First-principles data

crystal	space group	case	method	remark	result	experimental value
LaRbO2	No. 166	(11-20) facet, 3.8 Å film	PBE+D3	-	computed electronic band gap 2.17 eV	-
TiH	No. 225	neutral H self-interstitial (H(i)), 54-atom cell	WC	-	density of states N(E) averaged over approximately E_F ± 0.4 eV 0.833 states/eV per atom	-
ordered NbAs1.5P0.5	No. 8	(010) facet, 8.3 Å film	r2SCAN+D3(BJ)	-	computed electronic band gap 0.00 eV	-
SnO	No. 31	freestanding sheet, 2 layers	PBE+D3(BJ)	-	electron affinity (EA) 3.12 eV	SnO (P4/nmm): electron affinity 3.8 eV (printed film about 4 nm thick, UPS)
SnSi4C3Ge2	P3m1	neutral Ge vacancy (3-fold site), 30-atom cell	GFN1-xTB (tight binding)	-	density of states N(E) averaged over approximately E_F ± 0.4 eV 0.148 states/eV per atom	-
Al2Mg	No. 164	(10-11) facet, 7.6 Å film	PET-MAD-S 1.6 (machine-learned potential)	-	surface formation energy 0.78 J m-2	-
La	-	slab cut parallel to the (10-10) plane, about 10 Å thick	PBEsol	-	work function φ 3.12 eV	-
Fe3AlLa4O12	No. 229	-	PBE	doubtful: the cell and its end members may not have kept one structure	ΔE_mix vs. Pm-3m LaAlO3 and Pm-3m LaFeO3 25.39 meV atom⁻¹	-
HfTiCN	No. 123	-	PET-MAD-S 1.6 (machine-learned potential)	-	bulk modulus K 228 GPa	-
ZnCdSe2O6	P21/c	-	SevenNet-0 (machine-learned potential)	-	isotropic aggregate V_S 2.144 km/s; Debye temperature from elastic constants 303.5 K	-
Ni2FeTi2Zr	No. 11	(010) facet, 6.2 Å film	PBE	doubtful	work function φ 3.84 eV	-
ZnCd2S2Se	No. 119	neutral Se vacancy (V(Se)), 30-atom cell	r2SCAN	-	mean outward displacement of first-shell atoms from the defect site -0.503 Å; maximum change in position of a host atom 0.510 Å	-
ordered Zn0.5Cd0.5O	No. 115	-	SevenNet-0 (machine-learned potential)	-	volume 14.6 A^3/atom	-
CoRh	-	slab cut parallel to the (001) plane, about 8 Å thick ({10-11} on the underlying hexagonal axes), with Ru for the outermost Co	r2SCAN	doubtful	work function φ 5.03 eV	-
FeB-type HfSi	-	neutral Si vacancy (V(Si)), 32-atom cell	PBEsol	-	mean outward displacement of first-shell atoms from the defect site -0.029 Å; maximum change in position of a host atom 0.111 Å	-
zincblende CdTe	-	-	r2SCAN+D3(BJ)	-	electron effective mass m* 0.09 mₑ	electron mass 0.1 m_e (zincblende, 300 K)
CuS2	Pa-3	Te substituting for S, 6.25% Te	LDA	-	density of states N(E) averaged over approximately E_F ± 0.4 eV 0.480 states/eV per atom	-
AlSc3O6	No. 146	-	HSE06	-	computed electronic band gap 6.22 eV	-
NiCo2Fe3	No. 123	neutral Co-on-Ni antisite defect (Co(Ni)), 24-atom cell, from the pure elements	optB88-vdW	doubtful: it includes the strain energy of another functional's geometry	E_form -0.22 eV	-
ordered Mg0.5Zn0.5Te	No. 31	neutral Mg vacancy (V(Mg)), 32-atom cell, from the pure elements	PBE	-	E_form 3.56 eV	-
Ge3Hf2SiN8	No. 5	-	LDA	doubtful	reciprocal of the direction-averaged inverse hole effective mass 1.069 mₑ	-
BeGeAs2	No. 160	(11-20) facet, 3.8 Å film	PBEsol	-	electron affinity (EA) 4.47 eV	-
ordered Mg0.75Cd0.25	No. 221	(111) facet, 5.1 Å film	PBEsol	-	mean nearest-neighbour (NN) spacing 3.104 Å; distance between the top and bottom atomic planes of the slab 2.683 Å; smallest interatomic separation 3.101 Å	-
MoTi3Si2C6	No. 5	neutral C vacancy (V(C)) (site 1 of 3), 36-atom cell, from the pure elements	r2SCAN	-	E_form 1.50 eV	-
NiPS3	No. 12	freestanding sheet, 2 layers	r2SCAN	not the ground state	electron affinity (EA) 4.89 eV	-
δ-SnAu	No. 194	neutral Au vacancy (V(Au)), 32-atom cell	PBEsol	-	mean outward displacement of first-shell atoms from the defect site -0.111 Å; maximum change in position of a host atom 0.162 Å	-
Pd	No. 227	(001) facet, 8.4 Å film	SevenNet-0 (machine-learned potential)	-	surface formation energy 1.51 J m-2	Pd (fcc, Fm-3m): mean surface energy 2.1 J/m²
ordered Hg0.75Zn0.25S	No. 38	-	SevenNet-l3i5 (machine-learned potential)	-	highest zone-center phonon frequency of the computed cell 284.5 cm⁻¹	-
HfZrGe2O8	I-4	neutral Hf-on-Ge antisite (site 2 of 2), 24-atom cell, from the pure elements	MACE-MPA-0 (machine-learned potential)	-	E_form -5.02 eV	-
Fe	No. 139	neutral vacancy (V(Fe)), 32-atom cell	PBE	-	density of states N(E) averaged over approximately E_F ± 0.4 eV 1.295 states/eV per atom; spin polarization P close to the Fermi level 0.03 %; total magnetization of the cell 2.543 μ_B; maximum spin magnetic moment on a single atom 2.063 μ_B	-
GaInNAs	No. 160	(11-20) facet, 3.7 Å film	r2SCAN	doubtful: it includes the strain energy of another functional's geometry	surface formation energy 0.01 J m-2	-
PbSr3Li4N4	No. 121	-	PBE	-	reciprocal of the direction-averaged inverse hole effective mass 2.302 mₑ; highest zone-center phonon frequency of the computed cell 622.5 cm⁻¹	-